Calculated properties

LAK + Landauer transport gives Ni solute at the fcc Al Σ3 (112)[1-10] STGB (interstitial, 1.28 solute atoms/nm²) (remark: the same calculation in r2SCAN missed its lab check on pure metals' clean boundaries; the solute changed the boundary's structure; may not be converged) a segregation-induced change in GB specific resistance of 0.089 fΩ m², a Sharvin-corrected specific resistance of 0.440 fΩ m², a mean probability of electron backscattering at the interface of 37.9 % and an area-normalized Landauer conductance of 0.8619 ×10¹⁵ S/m².

DFT-r2SCAN predicts that an excess Fe atom in non-crystalline HfO<sub>2</sub> (charge +1, Fermi level at the gap centre, ⟨lowest-energy site⟩ averaged over the simulation cells) (remark: not checked against measurements; a learned potential made the glass; the glass settled further in some cells) has a dissolution energy relative to bulk Fe of 1.13 eV and a solution energy (atomic Fe reference) of -3.49 eV.

rev-vdW-DF2 gives the band of the antisymmetric deformation of CH3 bonded to Si (mixed with the umbrella of CH3 bonded to N; 6 modes per cell) at the reacting site after the step SiMe3(NMe2) → SiMe3* + NMe2* on pristine Cu(110) slab (A<sub>cell</sub> = 1.1 nm²) (remark: not checked against measurements; the product may have lower forms) an IR band intensity per simulation cell (electric field along the surface normal) of 1.4 km/mol.

harmonic transition-state theory on RPBE//rev-vdW-DF2 gives the reaction Hf(N(CH3)2)3(NH2)* + H* → Hf(N(CH3)2)2(NH2)* + HN(CH3)2* on Hf/N-terminated HfN(100) (remark: a much lower path may exist) a log10 of the forward rate constant in site⁻¹ s⁻¹ at 200 °C and unit coverages of -12.5, a log10 of the forward rate constant in site⁻¹ s⁻¹ at 300 °C and unit coverages of -8.0, a log10 of the forward rate constant in site⁻¹ s⁻¹ at 400 °C and unit coverages of -4.8 and a log10 k<sub>b</sub> (s⁻¹ per site, unit coverages) at 300 °C of 4.1.

r2SCAN+rVV10 gives polar orthorhombic (Pca21) ZrO<sub>2</sub> with In on 6.25% of the cation sites and compensating vacancies on 1.56% of the O sites (lattice-matched to the polar phase's (001) plane under -2% biaxial strain, own minimum-energy orientation, cation disorder from a single Zr<sub>30</sub>In<sub>2</sub>O<sub>63</sub> SQS) (remark: not checked against measurements) a total energy relative to the ferroelectric orthorhombic (Pca2_1) film of -24.7 meV per formula unit.

rev-vdW-DF2//r2SCAN+rVV10 gives the reaction H* + H* → H2(g) (recombinative desorption) at two top atoms that face each other across a trough (In-H and Sb-H) on otherwise clean InSb(110) (1.80 nm² cell) (remark: not checked against measurements) an energy of reaction to the separated products of -0.71 eV, a reaction energy ΔE before by-product desorption, products adsorbed of -0.76 eV and a product desorption energy of 0.06 eV.

HSE06 on r2SCAN geometries predicts that a Zn atom (bonded to 5 O; 3.25 Å from the defect) at interstitial H (charge -1; as H on metal; nearest metals Zn at 1.7 Å, Zn at 1.8 Å, Zn at 2.9 Å, Zn at 3.0 Å and Ga at 3.1 Å) in non-crystalline Ga-Zn oxide of metal composition Ga:Zn = 1:5 (remark: such values missed their lab check; a learned potential made the glass; usually not the lowest form at this charge) has a C_Q(⁶⁷Zn) of 20.8 MHz.

DFT-r2SCAN predicts that vacancy-assisted Ca migration in rhenium (P6<sub>3</sub>/mmc) (on the Re sublattice, in a pair with one Re vacancy) (remark: not checked against measurements; may not be converged with the cell's size) has a vacancy–solute binding energy, positive for attraction of 1.13 eV.

HSE06 ΔSCF on r2SCAN geometries predicts that a vacancy of O next to interstitial H in Cu2O (Pn-3m) (charge +1, atom: Cu with 1 H at 1.62 Å and 1 O at 1.90 Å, 1.6 Å from the defect) (remark: such values missed their lab check, which had only other elements; the H fills the vacancy) has a Cu 2p core-level binding energy shift from the defect-free crystal of 1.27 eV.

DLPNO-CCSD(T)/CBS//B3LYP-D4 plus ωB97M-V/SMD solvation gives Si-F bond breaking on halogen-etched silicon with H2O as the attacking species (Si(SiH<sub>3</sub>)<sub>3</sub>-F cluster, aq.) (cluster-continuum, 1 added explicit waters, pure H2O, direct pathway without adduct intermediate) (remark: this method missed its lab check) an activation free energy at 25 °C (largest rise from the reactants or any earlier minimum) of 113.9 kJ/mol and a log10 of the per-bond transition state theory rate in s⁻¹ at 25 °C in pure H2O of -7.2.

r2SCAN+rVV10//rev-vdW-DF2 predicts that the reaction SiH3CH3* → SiH2CH3* + H* on Si-terminated C54-TiSi2(111) precovered with 5.9 I per nm² (1.36 nm² cell) (remark: the same calculation in rev-vdW-DF2 missed its lab check on clean surfaces' barriers; the layer has a lower arrangement that the search missed; the layer rearranges into a higher form than its reference, and a lower one may exist; it binds differently on the clean surface; the clean surface's value is doubtful) has a ΔE<sub>TS</sub> relative to the clean surface (gas-phase reference for both) of 0.88 eV.

G0W0@ωB97X-D3(BJ)//ωB97X-D3(BJ) predicts that gaseous SiMe3(NEt2) (name: (diethylamino)trimethylsilane) has an ionization energy of occupied level 7, counted from the highest, degenerate levels grouped of 13.9 eV, an ionization energy of occupied level 8, counted from the highest, degenerate levels grouped of 14.3 eV, an ionization energy of occupied level 9, counted from the highest, degenerate levels grouped of 14.3 eV, an ionization energy of occupied level 10, counted from the highest, degenerate levels grouped of 14.8 eV, an ionization energy of occupied level 11, counted from the highest, degenerate levels grouped of 15.3 eV and an ionization energy of occupied level 12, counted from the highest, degenerate levels grouped of 15.9 eV.

DFT-r2SCAN gives a periodically ordered alloy containing 1 Si_Al per 8 Al lattice sites in aluminum nitride (P6<sub>3</sub>mc) (wurtzite phase, neutral Al<sub>7</sub>SiN<sub>8</sub> cell with P3m1 symmetry) (remark: good to about 1 Å³) a misfit volume per Si solute atom with respect to the pure host of -0.7 Å³.

PW6B95-D3(BJ)//ωB97X-D3(BJ) predicts that the product complex for the gas-phase ligand-exchange reaction InH<sub>2</sub>(CH<sub>3</sub>) + AlH<sub>3</sub> → InH<sub>3</sub> + AlH<sub>2</sub>(CH<sub>3</sub>) (singlet spin state) (remark: not checked against measurements) has a relative enthalpy at 298 K (vs. separated reactants) of -143.3 kJ/mol.

PBEsol ΔSCF on r2SCAN+rVV10 geometries gives a C atom (in C2H6In; bonded to 3 H and In; one of 2 alike) of the adsorbed product of the step InMe3 → InMe2* + Me* on pristine tungsten (110) substrate (coverage = 0.88/nm2) (remark: not checked against measurements; the product may have lower forms) a chemical shift ΔE<sub>b</sub> of the C 1s core level, vacuum-referenced by adding the adsorbate-free surface's work function, relative to C bound to 3 H and In in an isolated In(CH3)3 molecule of -1.48 eV.

r2SCAN-D4//ωB97X-D3(BJ) predicts that the gas-phase dissociative electron attachment e⁻ + PdF(acac) → Pd(acac) + F⁻ (acac: acetylacetonato) (remark: not checked against measurements) has a thermochemical threshold E<sub>th</sub>(0 K) of 0.54 eV.